First-principles data

An Oᵢ center in TaLi₇O₆ (space group R3) (in the growth that favours it most) was studied in r²SCAN with HSE06 band edges, where its formation energy with Fermi level at valence band top (charge +2) equals 0.21 eV and its formation energy with Fermi level at valence band top (charge +1) equals 1.00 eV.
Within DFT-r2SCAN, IrBiO₄ (space group C2/c) is found to have a field gradient Vzz (Ir) of 16.8 ×10²¹ V/m² and a field gradient's asymmetry (Ir) of 0.58.
Cr₄GeSe₈ (space group R3̄m) was studied in r²SCAN with spin–orbit coupling, where its orbital moments (spins along c, Ge) equals 0.000 μB and its orbital moments (spins along a, Ge) equals 0.003 μB.
Ag5Au2Zn4 (space group C2/m) was studied in DFT-r2SCAN, where its field gradient Vzz (Au) equals -6.22 ×10²¹ V/m², its field gradient's asymmetry (Au) equals 0.30, its quadrupole coupling size (Au) equals 82.2 MHz and its highest NQR line (Au) equals 41.7 MHz.
Within DFT-r2SCAN, Rh₄TbB₄ (space group P4₂/nmc) is found to have a lowest plasmon of 17.79 eV.
Within r²SCAN with HSE06 band edges, a F_O center in VNaO₂F₂ (space group P2₁) (site 2a at 0.41 0.51 0.86, in the growth that favours it most) (remark: further charges may be stable; Its formation energy is below zero at every Fermi level, so either the crystal takes up this defect in bulk, or a competing phase that would limit it isn't listed) is found to have a formation energy with Fermi level at valence band top (charge 0) of -0.38 eV.
Within DFT-HSE06, the (Hf_Al + Hf_Al) complex in rhombohedral AlLaO₃ (remark: the host may rearrange around Hf_Al–Hf_Al(0)) is found to have a net spin moment (charge 0) of 0 μB.
PtRh₃Ca₂Si₄ (space group P4̄m2) was studied in DFT-r2SCAN, where its field gradient Vzz (Pt) equals 9.25 ×10²¹ V/m² and its field gradient's asymmetry (Pt) equals 0.00.
Within DFT-r2SCAN, CaPtAl5 (space group P4/mmm) is found to have a field gradient Vzz (Pt) of 5.25 ×10²¹ V/m² and a field gradient's asymmetry (Pt) of 0.00.
The 197Au Mössbauer spectrum of Au2AgAl (space group I4/mmm) was studied in DFT-r2SCAN, where its quadrupole splitting (Au) equals 0.41 mm/s, its field gradient Vzz (Au) equals 3.91 ×10²¹ V/m² and its field gradient's asymmetry (Au) equals 0.00.
Within DFT-r2SCAN, Pd₄SrBa₅ (space group C2/m) is found to have a field gradient Vzz (Sr) of 0.21 ×10²¹ V/m², a field gradient's asymmetry (Sr) of 0.24, a quadrupole coupling size (Sr) of 1.56 MHz and a highest NQR line (Sr) of 0.259 MHz.
Co5Pt4 (space group I4/mmm) was studied in r²SCAN with spin–orbit coupling, where its orbital moments (spins along c, Pt) equals 0.077 μB and its orbital moments (spins along a, Pt) equals 0.083 μB.
Ti2CrCo (space group P4/mmm) was studied in r²SCAN with spin–orbit coupling, where its magnetic anisotropy constant equals 0.012 MJ/m³ and its magnetic anisotropy energy equals 0.0020 meV per magnetic atom.
BaMg4AuZn2 (space group R-3m) was studied in DFT-r2SCAN, where its field gradient Vzz (Au) equals 8.68 ×10²¹ V/m² and its field gradient's asymmetry (Au) equals 0.00.
the Bi₂Te₃/phosphorene vdW heterojunction was studied in r²SCAN+rVV10, where its interface dipole equals -0.052 eV.
The 197Au Mössbauer resonance in AuMg₂Ba (space group Cmcm) was studied in DFT-r2SCAN, where its quadrupole splitting (Au) equals 3.03 mm/s, its field gradient Vzz (Au) equals 26.8 ×10²¹ V/m² and its field gradient's asymmetry (Au) equals 0.64.
The 193Ir Mössbauer resonance in IrRuCoV (space group Pmmm) was studied in DFT-r2SCAN, where its quadrupole splitting (Ir) equals 1.48 mm/s, its field gradient Vzz (Ir) equals 9.24 ×10²¹ V/m² and its field gradient's asymmetry (Ir) equals 0.50.
Within r²SCAN with HSE06 band edges, a Cl_O center in Sc₃YO₆ (space group P2₁/m) (site 2e at 0.12 0.25 0.96, in the growth that favours it most) (remark: further charges may be stable) is found to have a formation energy with Fermi level in mid gap of 0.42 eV.
Within DFT-r2SCAN, Al₂PtNi₂CoMn₂ (space group P4̄m2) is found to have an elastic constant (C66) of 65.5 GPa.
Mobile electrons in MgBa₂F₆ (space group I4/mmm) was studied in HSE06 with spin–orbit coupling, where its highest power factor over relaxation time (with a coefficient of at least 100 microvolt per K, 300 K) equals 3.6 ×10¹⁰ W/(m K² s) and its highest power factor over relaxation time (with a coefficient of at least 100 microvolt per K, 600 K) equals 13 ×10¹⁰ W/(m K² s).
V6CrFe5 (space group Immm) was studied in r²SCAN with spin–orbit coupling, where its orbital moments (spins along b, Cr) equals -0.005 μB and its orbital moments (spins along c, Cr) equals -0.006 μB.
The 193Ir Mössbauer resonance in IrRuBiBa₃O₉ (space group Cc) was studied in DFT-r2SCAN, where its quadrupole splitting (Ir) equals 6.13 mm/s and its field gradient Vzz (Ir) equals 39.4 ×10²¹ V/m².
Ba2Ni2CuN2 (space group Cmce) was studied in DFT-r2SCAN, where its energy above hull equals 53 meV/atom.
Mobile electrons in C₃H₄KN₇O (space group P2₁) was studied in r²SCAN with spin–orbit coupling (remark: The electrons are so heavy that they may hop rather than move in bands, which the calculation assumes), where its highest power factor over relaxation time (300 K) equals 5.4 ×10¹⁰ W/(m K² s).